Calculated properties

According to MACE-MPA-0 (machine-learned potential), ZrTi$_2$VC$_2$N$_2$ [#10] has a bulk modulus B of 268 GPa.

At the DFT-LDA level, Cs [#229] shows a bulk modulus B of 3 GPa. In experiments on Cs (Im-3m), the bulk modulus is 2 GPa (298 K, isothermal).